DFT results

formula & symmetry & system & functional & remark & result \\
\hline
tetragonal Pd4Si & P4/nbm & - & DFT-PBEsol & - & atomic volume 14.7 Å³/atom \\
CrHfCN & P4/mmm & Si substituting for C, 1 in 8 & DFT-r2SCAN & - & electronic density of states near the Fermi level (within about 0.4 eV) 0.177 states/eV per atom; total spin moment ms of the cell 0.001 μB; maximum spin magnetic moment on a single atom 2.702 μB \\
monoclinic NbWSiC3 & Cm & - & DFT-PBEsol & - & atomic volume 12.3 Å³/atom \\
orthorhombic SrPtO3 & Cmcm & (1 1 0) surface, 9.2 Å film & HISS+SOC & - & electron affinity 3.76 eV \\
monoclinic Cs2PbZn2S4 & C2/m & (0 1 0) surface, 8.1 Å film & DFT-HSE06 & - & ionization potential 4.60 eV \\
monoclinic SnGe3CSi7 & Cm & - & DFT-PBEsol & - & atomic volume 19.7 Å³/atom \\
cubic FeCoNiAl & F-43m & point defect Co_Al[0], 32-atom cell, from the pure elements & rMS-RPBEl & doubtful: it includes the strain energy of another functional's geometry & defect formation energy 1.49 eV \\
orthorhombic CeCoIrB2C & F222 & - & DFT-PBEsol & - & atomic volume 11.6 Å³/atom \\
tetragonal PtAgCu6 & P4/mmm & point defect Li_Ag, 1 in 4 & HSEsol & - & electronic density of states near the Fermi level (within about 0.4 eV) 0.185 states/eV per atom \\
B2 WMo & - & - & r2SCAN+rVV10 & - & electronic density of states near the Fermi level (within about 0.4 eV) 0.487 states/eV per atom \\
V5MnSi2 & P-4m2 & - & DFT-HSE06 & doubtful: the average over energy may be far from the value at the Fermi level itself, and can even change the other way & electronic density of states near the Fermi level (within about 0.4 eV) 0.444 states/eV per atom \\
MnSb2O6 & P-31m & Bi substituting for Sb, 8.33% Bi & DFT-r2SCAN & - & total spin moment ms of the cell 30 μB; maximum spin magnetic moment on a single atom 4.460 μB \\